{"compound": "WAlErO6", "space_group": "P312, trigonal", "method": "PBEsol, Reuss's bound at 300 K", "Reuss bulk modulus at 300 K by PBEsol [GPa]": 162}
{"compound": "Th5La3P8", "space_group": "R-3m, rhombohedral", "method": "PBEsol, Reuss's bound at 300 K", "Reuss bulk modulus at 300 K by PBEsol [GPa]": 100.7}